We ran DD-PBE0 on HSE06 geometries on the Y_Al-C_O associate in alpha-aluminium oxide in R3̄c (charge +3, spin 1/2, about C1 symmetry, nucleus: O with 1 C at 1.41 Å, 2 Al at 1.91 to 2.11 Å and 1 Y at 2.39 Å, 1.41 Å from the atom with the most spin) and found that its isotropic ¹⁷O hyperfine coupling a is -8.70 MHz, its axial ¹⁷O hyperfine coupling b (A∥ = a + 2b) is -12.7 MHz, its quadrupole coupling eQVzz/h of ¹⁷O is -8.05 MHz and its net spin on the atom (in its Voronoi cell) is 0.066 electrons.
We ran rev-vdW-DF2 on a 2-atom Au cluster on monolayer 1T-PtSe2 (lowest form found, unreacted with the surface) (remark: the same calculation in r2SCAN+rVV10 missed its lab check) and found that its binding energy per atom against isolated adatoms (positive if bound) is 0.40 eV, its energy to detach one atom as an isolated adatom is 0.80 eV, its energy per atom relative to the bulk metal is 1.50 eV and its binding energy per atom against free atoms (positive if bound) is 1.87 eV.